InGaZnO<sub>4</sub> in the amorphous state, Zn atom (bonded to 3 O at 1.88 to 1.89 Å), melt-quench model no. 3, without defects by r²SCAN (remark: such values missed their lab check; a learned potential made the glass) → ⁶⁷Zn quadrupolar coupling constant C_Q 51.9 MHz, asymmetry parameter η of the electric field gradient tensor 0.04
amorphous In-Ga-Zn oxide (In:Ga:Zn = 1:1:2), Zn atom (bonded to 4 O; 2.88 Å from the defect) at interstitial H (charge -1; as a hydroxyl; nearest metals Zn at 2.5 Å, In at 2.6 Å, Zn at 2.6 Å, Zn at 2.9 Å and Zn at 3.0 Å) by r²SCAN (remark: such values missed their lab check; a learned potential made the glass; it may ionize in a larger cell; metals trap two of the electrons, and in HSE06 such forms are almost never as stable as charge +1; includes a lasting rearrangement of the glass) → ⁶⁷Zn quadrupolar coupling constant C_Q -14.6 MHz, asymmetry parameter η of the electric field gradient tensor 0.66